We ran LDA on r²SCAN+rVV10 geometries on an unsupported 6-cation-layer slab model of the rutile (P42/mnm) SnO2 (101) surface (HF coverage of 3 per 27 Å² on each side) (remark: not checked against measurements) and found that its E_surf (mean of both faces, relative to the crystal and free HF at 0 K) is -1.35 J/m², its energy with respect to bulk rutile (P42/mnm) and gas-phase HF at 0 K is -382.0 meV per cation and its ΔE per adsorbed HF with respect to the clean film (negative when adsorption is favored) is -1.782 eV.
When the loss of NH2 from Ge(NH2)4 to give Ge(NH2)3 in the gas phase is calculated with B2GP-PLYP-D3(BJ)//ωB97X-D3(BJ) (remark: not checked against measurements), the 0 K bond dissociation energy is 3.76 eV.
When Pt_Ni in NiSi(111) (Ni/Si-terminated, site depth 0.3 Å) (indices refer to a cell with b < a < c) is calculated with rev-vdW-DF2 (remark: this method missed its lab check on pure metals), the Pt-on-Ni substitutional formation energy E_form with chemical potentials from the elemental solids (Ni ferromagnetic) is -0.64 eV and the segregation energy E_seg with respect to the same type of site at a depth of 4.0 Å (negative if this site is favoured) is -0.48 eV.
We ran transition-state theory on rev-vdW-DF2//r²SCAN+rVV10 on the reaction [C2H5O]* + Mo(NtBu)2(NMe2)2 → NMe2* + [C2H5O]Mo(NtBu)2(NMe2) (Mo(NtBu)2(NMe2)2 = bis(tert-butylimido)bis(dimethylamido)molybdenum) at a full inhibitor layer of ethanol (bound by EtOH + OH* → C2H5O* + H2O; 5.4 per nm²) on OH-terminated amorphous Al2O3 (7.2 OH nm⁻²) (A = 1.11 nm², P = 10 Pa) (remark: not checked against measurements; from a constrained structure, not a true saddle; one patch of a glass that a learned potential made; the constraint may raise the top; the products lie above the transition state; the slab has a lower form; with estimated vibrations) and found that its log10 of the reactive sticking probability at 250 °C is -22.9.
When an H atom (neighbours Ga at 1.76 Å (which has 2 O), In at 2.00 Å (5 O), In at 2.35 Å (5 O); nearest O at 2.55 and 2.72 Å) at an O vacancy holding one H (charge 0; as H on metal; the missing O was bonded to 2 In and 1 Ga; nearest metals Ga at 1.9 Å, In at 2.0 Å, In at 2.3 Å, Ga at 3.3 Å and Zn at 3.4 Å) in amorphous In-Ga-Zn-O (In:Ga:Zn = 3:2:1) is calculated with HSE06 on r²SCAN geometries (remark: not checked against measurements; a learned potential made the glass; it may ionize in a larger cell; this form is never the stable one in HSE06), the isotropic hyperfine coupling a_iso(¹H) is 77.1 MHz, the ¹H hyperfine interaction along the principal axis of weakest coupling is 71.7 MHz, the ¹H A-tensor principal value (middle by absolute value) is 72.4 MHz and the ¹H hyperfine coupling tensor principal component (largest in magnitude) is 87.1 MHz.
We ran transition-state theory on rev-vdW-DF2//r²SCAN+rVV10 on the etch step (*Si)2(*SiF)SiF + HF(g) → (*Si)2SiF2 + *SiHF (HF breaking the Si-Si dimer bond; biaxially strained by +2%) on (100) silicon with a 2×1 dimer reconstruction and every dimer atom singly F-terminated (lateral cell size: 1.23 nm²) (remark: r2SCAN+rVV10 missed its lab check on barriers) and found that its log10 of the reaction rate per free site in s⁻¹ from the gas phase at 1 Torr and 25 °C is -14.7, its log10 of the reaction rate per free site in s⁻¹ from the gas phase at 1 Torr and 250 °C is -7.0, its log10 of the reaction rate per free site in s⁻¹ from the gas phase at 1 Torr and 600 °C is -2.8, its log10 k (k in s⁻¹, reaction from the adsorbed state, 25 °C) is -9.0 and its log10 k (k in s⁻¹, reaction from the adsorbed state, 250 °C) is 0.2.
When the reaction O-H* + LaCp3 → O-La(C5H5)2* + CpH (LaCp3 = tris(cyclopentadienyl)lanthanum) on OH-terminated amorphous SiO2 (4.1 OH nm⁻²) (A = 1.45 nm², P = 10 Pa) is calculated with transition-state theory on ωB97M-V//r²SCAN+rVV10 (remark: r2SCAN+rVV10 missed its lab check on sticking probabilities; one patch of a glass that a learned potential made; the slab has a lower form), the Arrhenius activation energy of the surface reaction starting from the adsorbed state at 250 °C is 0.67 eV, the decadic logarithm of the rate coefficient in s⁻¹ for reaction out of the adsorbed state at 250 °C is 6.0, the log10 of the reverse rate constant in s⁻¹ at 250 °C is 4.0 and the log10 of the reactive sticking probability at 250 °C is 0.0.
We ran CCSD(T)//PBE0-D3(BJ) on the gas-phase reaction Pt(CH3)2(cod) → Pt(cod) + C2H6 (cod: 1,5-cyclooctadiene) (remark: not checked against measurements) and found that its molar enthalpy of reaction at 298 K is 177.1 kJ/mol.
We ran r²SCAN+SOC on Heusler Cu2HfAl (after r2SCAN structural relaxation) and found that its vF (Fermi-surface average) is 8.15 ×10⁵ m/s.
When an O atom (of a hydroxyl; neighbours Zn at 2.00 Å (which has 4 O), In at 2.13 Å (6 O), In at 2.22 Å (6 O); H at 1.026 Å; 1.03 Å from the defect) at interstitial H (charge +1; as a hydroxyl; nearest metals Zn at 2.2 Å, Zn at 2.6 Å, In at 2.6 Å, In at 2.7 Å and In at 2.8 Å) in amorphous In-Ga-Zn-O (In:Ga:Zn = 4:2:3) is calculated with r²SCAN with a full core hole (remark: such values missed their lab check; a learned potential made the glass), the O K-edge XAS onset shift vs. the same atom in the defect-free structure is 1.92 eV and the shift in the center of gravity of the O K-edge absorption relative to the same atom without the defect is 1.29 eV.
We ran PBE0-D3(BJ)//ωB97X-D3(BJ) on the gas-phase dissociative electron attachment e⁻ + TaCl4Br → TaCl3Br + Cl⁻ (remark: not checked against measurements) and found that its thermodynamic threshold (T = 0 K) is 0.09 eV.
When interstitial Li at the ⟨a+c⟩ mixed TD in GaN (space group No. 186) (1/3⟨11-23⟩ dislocation on (1-100), line parallel to [0001], energetically preferred core among those found, defect–defect distance along the line 10.4 Å) is calculated with HSE06 on r²SCAN geometries (remark: not checked against measurements), the thermodynamically stable defect charge state at the core, midgap Fermi level is 1 e, the equilibrium charge state q in the bulk for EF = E_VBM + Eg/2 is 1 e and the (+1/-1) transition level above the bulk valence band maximum for the defect at the dislocation core is 2.11 eV.
We ran r²SCAN on an In atom (bonded to 5 O; 2.71 Å from the defect) at interstitial H (charge +1; as a hydroxyl; nearest metals In at 2.5 Å, Zn at 2.5 Å, In at 2.7 Å, In at 2.7 Å and Zn at 2.7 Å) in amorphous In-Ga-Zn-O (In:Ga:Zn = 1:1:2) (remark: such values missed their lab check, which had only other elements; a learned potential made the glass) and found that its ¹¹⁵In quadrupole coupling C_Q (eQV_zz/h) is 191 MHz and its electric field gradient asymmetry parameter is 0.81.
When a free-standing (111) film of 5 cation layers cut from polar orthorhombic (Pca21) HfO2 (polar axis c, with 1 × (O replaced by N on the positive face and O replaced by F on the negative face) per 45 Å² cell) is calculated with one-shot HSE06 on r²SCAN+rVV10 orbitals and geometries (remark: not checked against measurements), the E_surf (mean of both faces, relative to the crystal and free HF and NH3 and H2O at 0 K) is 1.38 J/m², the energy relative to the bulk monoclinic (P21/c) phase and free HF and NH3 and H2O at 0 K is 457.7 meV per cation, the parent bulk phase energy with the monoclinic (P21/c) bulk set to zero is 71.9 meV per cation, the energy change from the bare film (per pair of charges put on the faces, taking up HF and NH3 and giving off H2O, negative if favorable) is 0.109 eV and the ionization energy shift with respect to the bare film (referenced to the bulk band edge, average of both faces) is -0.32 eV.
When adsorbed AlClF2 on Al/Ni-terminated NiAl(110) is calculated with optB88-vdW//rev-vdW-DF2 (remark: the same calculation in rev-vdW-DF2 missed its lab check), the ΔE_ads (negative for stable adsorption) is -1.97 eV and the formation energy taking Al(s), HCl(g), HF(g) and H2(g) as the reference states is -5.78 eV.
When an O atom (neighbours Ga at 1.85 Å (which has 4 O), Zn at 1.94 Å (5 O), In at 2.13 Å (6 O)) in low-density amorphous InGaZnO4 (5.53 g/cm³) (quenched sample no. 1, free of defects, convolved with a 1 eV broadening function, energies calibrated on the observed peak of ZnO) is calculated with LAK with a full core hole on r²SCAN geometries (remark: such values missed their lab check; a learned potential made the glass), the oxygen K-edge photoabsorption onset (defined by σ reaching 0.25 Mb) is 531.71 eV, the intensity-weighted mean energy of the O K-edge absorption (528–548 eV) is 538.27 eV, the 1st peak energy in O K-XANES (of 2 peaks) is 534.4 eV and the O K-edge absorption peak energy (2nd of 2 peaks) is 537.7 eV.
When a complex of an interstitial H atom and Ti at the Al position in AlN (charge 0, atom: Ti with 1 H at 1.72 Å and 4 N at 1.94 to 2.05 Å, part of the defect) is calculated with r²SCAN ΔSCF (remark: such values missed their lab check, which had only other elements), the Ti 2p XPS chemical shift vs. Ti on the Al site (q = +1) is -0.83 eV, the Ti 2p BE shift due to initial-state effects, relative to the Ti-on-Al defect at q = +1 is -0.76 eV and the final-state contribution to the Ti 2p core-level shift relative to Ti on the Al site in charge state +1 is -0.07 eV.
When Hf at the Zr position in monoclinic ZrO2 (μi = μi(pure element) for every species) is calculated with rev-vdW-DF2 with HSE06 band edges (remark: not checked against measurements), the midgap formation energy is -0.11 eV and the most stable charge state with the Fermi level at midgap is 0.00 e.
We ran scalar-relativistic CCSD(T) on a two-atom system of uncharged Cl and W in free space (zero of energy at infinitely separated atoms, lowest electronic state obtained) (remark: not checked against measurements; lacks spin-orbit coupling, which matters here) and found that its energy relative to the separated atoms at R = 1 Å is 131.6 eV, its energy relative to the separated atoms at R = 1.1 Å is 84.22 eV, its energy relative to the separated atoms at R = 1.2 Å is 53.44 eV, its energy relative to the separated atoms at R = 1.3 Å is 33.41 eV, its energy relative to the separated atoms at R = 1.4 Å is 20.35 eV and its energy relative to the separated atoms at R = 1.5 Å is 11.55 eV.
When gaseous Ti(GeH3)Cl3 is calculated with PBE0-D3(BJ), the Ti-Ge bond length (central atom to ligand) is 2.579 Å, the Ti-Cl bond length (central atom to ligand) is 2.167 Å, the q_IAO of the central Ti is 1.10 e and the atoms-in-molecules (AIM) charge of the central Ti atom is 1.80 e.
We ran r²SCAN on a Ga atom (bonded to 4 O; 2.95 Å from the defect) at interstitial H (charge -1; as a hydroxyl; nearest metals In at 2.7 Å, In at 2.8 Å, In at 2.9 Å, Ga at 2.9 Å and Ga at 2.9 Å) in amorphous In-Ga-Zn oxide (In:Ga:Zn = 2:1:1) (remark: not checked against measurements; a learned potential made the glass; metals trap two of the electrons, and in HSE06 such forms are almost never as stable as charge +1; includes a lasting rearrangement of the glass; without the cell's charged background, about 0.2 eV higher per unit of positive charge; with the core hole its sign may differ) and found that its initial-state chemical shift of the Ga 1s binding energy from its mean in the defect-free film is 0.25 eV and its ΔEB(Ga 1s, initial state) with respect to the same site in the defect-free cell is -0.07 eV.
When La2O3 (space group No. 164) (A-type structure, in shear on (11-20) along [0001], other stresses relaxed) is calculated with r²SCAN (remark: the indices depend on the axes' setting, which may be turned 180° about c from the usual one), the relative change in shear-plane spacing at 21% shear strain is 3.0 %, the relative change in shear-plane spacing at 24.5% shear strain is 3.7 %, the relative change in shear-plane spacing at 28% shear strain is 4.2 %, the relative change in shear-plane spacing at 31.5% shear strain is 4.8 %, the relative change in shear-plane spacing at 35% shear strain is 5.8 % and the relative change in shear-plane spacing at 36.8% shear strain is 6.4 %.
When Mo(cyclo[CCHCHCHCH])Cp adsorbed on Mo(321) is calculated with rev-vdW-DF2, the net QTAIM charge on the adsorbate is -0.90 e, the ΔWF on adsorption, 1.67 nm² per adsorbate is -0.55 eV and the maximum harmonic vibrational wavenumber of the adsorbate is 3148 cm^-1.
We ran scalar-relativistic r²SCAN on a two-atom system of uncharged P and Ge in free space (lowest electronic state found, interaction energy divided by the bare nuclear Coulomb repulsion) (remark: not checked against measurements) and found that its interatomic screening function at 1.8 Å separation is -0.000606 and its interatomic screening function at 2 Å separation is -0.000941.
We ran r²SCAN on an O atom (bonded to 3 In and 1 Zn at 1.96 to 2.54 Å) in non-crystalline In-Zn oxide of metal composition In:Zn = 1:1 (defect-free, melt-quenched sample 1) (remark: such values missed their lab check; a learned potential made the glass) and found that its oxygen-17 quadrupolar coupling C_Q is 2.74 MHz and its electric field gradient asymmetry parameter is 0.85.
We ran optB88-vdW//rev-vdW-DF2 on the reaction SiI2CH3* → CH3* + SiI2* on Si-terminated tetragonal WSi2(112) (remark: not checked against measurements; a pose with a barely broken bond is lower) and found that its energy of reaction with all species adsorbed separately is -0.24 eV.
When polar orthorhombic (Pca21) Hf0.5Zr0.5O2 with Mg on 3.12% of the cation sites and compensating vacancies on 1.56% of the O sites ((001) film at -3% biaxial strain, one quasi-random Zr16Hf15MgO63 cell, single domain, axis 1 the long one and 3 along the polarization as counted from fluorite) is calculated with r²SCAN (remark: not checked against measurements; functionals disagree widely), the effective d33 of a film clamped by its substrate, along the film normal is -0.10 pm/V.
We ran r²SCAN ΔSCF on r²SCAN+rVV10 geometries on a C atom (bonded to H and 2 C; one of 5 alike) of intact adsorbed aniline on clean MgO(100) surface (0.71 nm⁻² coverage) (remark: not checked against measurements) and found that its core-level C 1s binding-energy shift (relative to C bonded to H and 2 C in gaseous aniline, 1.39 and 1.40 Å from its heavy neighbours) is -0.25 eV, its initial-state part of the C 1s shift (relative to C bonded to H and 2 C in gaseous aniline, 1.39 and 1.40 Å from its heavy neighbours) is 0.67 eV and its final-state (screening) part of the C 1s shift (relative to C bonded to H and 2 C in gaseous aniline, 1.39 and 1.40 Å from its heavy neighbours) is -0.92 eV.
We ran ωB97M-V//r²SCAN+rVV10 on MoO2Cl2 on the Si0.5Ge0.5(100) surface bearing OH on Si and H on Ge of every dimer in the alternate-side configuration (coverage 0.82 per nm², reacted: split into MoOCl2 (on Ge and H) and O (on Ge and Si), 1 Mo-O bond opened) (remark: not checked against measurements; one random arrangement of the alloy; other products may be lower) and found that its reactive adsorption energy from the gas (negative if exothermic) is -1.73 eV.
When *CH3N(CH3)CH2CHN(CH3)CH3 → *CH3N(CH3)CHCHN(CH3)CH3 + *H over Co(0001) is calculated with optB88-vdW//rev-vdW-DF2 (remark: the same calculation in rev-vdW-DF2 missed its lab check), the intrinsic activation energy of the surface step, from the adsorbed reactant is 0.57 eV.
When the gas-phase dissociative ionization e⁻ + SnF(dmamp) → Sn(dmamp) + F⁺ + 2 e⁻ (dmamp: 1-dimethylamino-2-methyl-2-propoxo) is calculated with r²SCAN-D4//ωB97X-D3(BJ) (remark: not checked against measurements), the thermodynamic threshold (T = 0 K) is 23.02 eV.
When tricarbonyl(2,3-dimethylbutadiene)ruthenium adsorbed on a full inhibitor layer of acetic acid (bound by AcOH → C2H3O2* + ½ H2; 5.6 per nm²) on clean TiN(100) surface (A = 1.78 nm², P = 10 Pa) is calculated with transition-state theory on rev-vdW-DF2//r²SCAN+rVV10 (remark: not checked against measurements; its electronic state is in doubt; with estimated vibrations), the log10 θ_mol,eq (fractional, non-reactive) at 250 °C is -12.5.